Computed values

Calculations on wurtzite ZnO in P63mc (+1.6% biaxial strain in the (10-10) plane) with r2SCAN yield an elastic strain energy of 3.681 meV per atom and a ⟨σ$_∥$⟩ (tension positive) of 3.180 GPa. With PBEsol, we obtain for In2Al in I4/mcm a density of states within about 0.2 eV of the Fermi energy of 0.416 states/eV per atom, a direction-averaged Drude plasma frequency of 8.995 eV, a ħω_p,ab of 9.087 eV, an intraband plasma frequency ω$_p$ (E ∥ c) of 8.807 eV, a direction-averaged ρλ of 8.225 10⁻¹⁶ Ω m² and a ρ$_{0λ}$ within the basal plane of 8.083 10⁻¹⁶ Ω m². Calculations on LiAuH$_2$ in R$\bar{3}$m with optB88-vdW yield an E$_f$ of -0.33 eV atom⁻¹. Calculations on Sn$_3$SiGe$_4$ in Amm2 with r2SCAN yield a longest Si bond length in the first coordination shell of 2.603 Å.